Computed values

compound; space group; system; method; electron effective mass m* [m_e]
LiAlO2; P6_3/mmc; under 12 GPa; DFT-PBEsol; 0.51